Task: estimate the r2SCAN+rVV10 result for the (0001) face of SmTlSe2 (R-3m, no. 166) (top layer a half layer of Tl, then Se).
Answer: Δz of surface Tl (positive away from the slab center) -0.38 Å

Task: estimate the r²SCAN result for the (011) surface of Ba2Cd(HPO4)2(H2PO4)2 (P21/c) (ending in H (out of BaHO2) over BaO2 (out of BaHO2) and HO).
Answer: Δz of surface H (positive away from the slab center) -0.02 Å

Q: What does r²SCAN give for the (101) face of tetragonal sodium thiophosphate (P-421c, no. 114) (top layer a half layer of Na, then Na)?
A: The Δz of surface Na (positive away from the slab center) is -0.53 Å.

Task: estimate the r²SCAN result for the (0001) face of Cr3ScMg2S8 (R-3m, no. 166) (top layer a half layer of Sc, then Mg).
Answer: Δz of surface Sc (positive away from the slab center) -0.41 Å

Q: What does r²SCAN give for the (001) face of Cu4TlSe3 (P4/mmm, no. 123) (top layer a half layer of Tl, then Se)?
A: The Δz of surface Tl (positive away from the slab center) is -0.50 Å.

Q: What does r²SCAN give for the (211) face of A15 GaMo3 (top layer Mo, then MoGa)?
A: The Δz of surface Mo (positive away from the slab center) is -0.25 Å.

Q: What does r²SCAN give for the (100) face of Bi2Ni (C2/m, no. 12) (top layer Bi, then Bi and Ni)?
A: The Δz of surface Bi (positive away from the slab center) is -0.10 Å.

Task: estimate the r²SCAN result for the (0001) face of NbZrC2 (R-3m, no. 166) (top layer a half layer of Zr, then C).
Answer: Δz of surface Zr (positive away from the slab center) -0.25 Å

Q: What does r2SCAN+U give for the (10-11) surface of La2CoFeO6 (R-3) (ending in half a plane of Co over O)?
A: The Δz of surface Co (positive away from the slab center) is -0.33 Å.

Task: estimate the r²SCAN result for the (110) face of TmPO4 (thulium orthophosphate) (I41/amd, no. 141) (top layer 2 O, then TmP).
Answer: Δz of surface O (positive away from the slab center) 0.05 Å

Q: What does r2SCAN+rVV10 give for the (010) face of MgSrN (Cmcm, no. 63) (top layer Sr, then N)?
A: The Δz of surface Sr (positive away from the slab center) is -0.04 Å.

Task: estimate the r2SCAN+rVV10 result for the (001) face of BiGaBa2P (P21/m, no. 11) (top layer Ba, then Bi).
Answer: Δz of surface Ba (positive away from the slab center) -0.17 Å

Q: What does r²SCAN give for the (001) face of Zn2V2O7 (zinc pyrovanadate) (P-1, no. 2) (top layer 2 O, then Zn)?
A: The Δz of surface O (positive away from the slab center) is 0.21 Å.

Q: What does r²SCAN give for the (100) face of Ti3O5 (trititanium pentoxide) (C2/m, no. 12) (top layer 2 O, then 2 Ti)?
A: The Δz of surface O (positive away from the slab center) is -0.10 Å.

Task: estimate the r²SCAN result for the (101) face of Ru2NdGe2 (I4/mmm, no. 139) (top layer Ge, then Ru).
Answer: Δz of surface Ge (positive away from the slab center) 0.01 Å

Q: What does r²SCAN give for the (012) surface of BaC2O4 (P-1) (ending in 2 O over O)?
A: The Δz of surface O (positive away from the slab center) is -0.11 Å.

Task: estimate the r²SCAN result for the (102) face of ZnNi(CN)4 (zinc tetracyanonickelate(II)) (P42/mcm, no. 132) (top layer N (out of CN), then C (out of CN) and CN).
Answer: Δz of surface N (positive away from the slab center) -1.77 Å

Task: estimate the r²SCAN result for the (10-11) surface of Zr3Ru4In (R-3m) (ending in half a plane of In over Ru).
Answer: Δz of surface In (positive away from the slab center) -0.03 Å

Task: estimate the r²SCAN result for the (001) face of Sc2O2Te (I4/mmm, no. 139) (top layer a half layer of Te, then Sc).
Answer: Δz of surface Te (positive away from the slab center) -0.12 Å

Q: What does r²SCAN give for the (100) face of Rh2BaSi2 (P21/c, no. 14) (top layer Si, then Rh)?
A: The Δz of surface Si (positive away from the slab center) is 0.00 Å.

Q: What does r²SCAN give for the (110) surface of LaPtSi2 (Cmcm) (ending in La over Si)?
A: The Δz of surface La (positive away from the slab center) is -0.19 Å.

Q: What does r²SCAN give for the (110) face of Al2Pd (Fm-3m, no. 225) (top layer a half layer of Al2Pd, then Al2Pd)?
A: The Δz of surface Pd (positive away from the slab center) is 0.02 Å and the Δz of surface Al (positive away from the slab center) is -0.16 Å.

Q: What does r²SCAN give for the (001) surface of TiPtSi (Pnma) (ending in Ti over Si)?
A: The Δz of surface Ti (positive away from the slab center) is -0.16 Å.

Q: What does r²SCAN give for the (110) face of pyrochlore yttrium ruthenate (top layer a half layer of O, then a half layer of YRu, a half layer of O and YRuO3)?
A: The Δz of surface O (positive away from the slab center) is -0.13 Å.